[r2SCAN] L10 PdMn(100) slab, half a plane of Mn termination above Pd: WF = 3.66 eV